Calculated properties

Within DFT (r2SCAN), a defect pair of an As vacancy defect and a H interstitial in zincblende AsB (charge +1, C3v symmetry, local vibrational mode: the 3rd highest of 3 found about its light atoms, mostly of atoms other than the defect's H, in a phonon gap) is found to have a share of the mode's kinetic energy (on a B 1.20 Å from the defect's H) of 0.79 and a share of the mode's kinetic energy (on the defect's H) of 0.07.
Within harmonic transition-state theory on r2SCAN+rVV10//rev-vdW-DF2, the reaction Pt(CH3)3(Cp)* → Pt(CH3)3* + (Cp)* on Si-terminated PtSi(011) (axes b < a < c) precovered with 2.5 H per nm² (A = 1.58 nm²) (remark: the same calculation in rev-vdW-DF2 missed its lab check on clean surfaces' barriers; the path may rise further; any barrier to entering the layer is left out; only an estimate, as no saddle converged; may be too fast, as any rise to the separated fragments isn't counted) is found to have a log10 of the reaction probability per collision from the gas (300 °C, if the layer doesn't block it) of -0.1.
Within LC-ωPBE-D3(BJ)/SMD//B3LYP-D4, hydrolytic cleavage of the silicon–germanium bond of the SiGe model compound SiH(GeH3)(OH)-GeH3 facilitated by aqueous NH3 (3 added explicit waters, c(etchant) = 1 mol/L, along the associative path) (remark: this method missed its lab check) is found to have a Gibbs energy of the reactant complex relative to the separated reactants (25 °C) of 15.0 kJ/mol, a Gibbs energy of the first transition state relative to the separated reactants (Si-O forms and H transfer, 25 °C) of 51.5 kJ/mol, a Gibbs energy of the first intermediate relative to the separated reactants (adduct, 25 °C) of 48.7 kJ/mol, a Gibbs energy of the second intermediate relative to the separated reactants (with the bond broken and a new group on the center, 25 °C) of 27.9 kJ/mol, a Gibbs energy of the third transition state relative to the separated reactants (H transfer, 25 °C) of 35.5 kJ/mol and a Gibbs energy of the product complex relative to the separated reactants (25 °C) of -62.5 kJ/mol.
Within DFT (r2SCAN), a defect pair of N at the O position and a H interstitial in rocksalt MgO (charge +1, Cs but nearly C3v symmetry, local vibrational mode: the highest of 3, mainly a stretch of N-H) is found to have a share of the mode's kinetic energy (on the defect's H) of 0.93, a share of the mode's kinetic energy (on the defect's N) of 0.07 and an angle of the motion from a ⟨111⟩ direction (for the defect's H) of 1 degrees.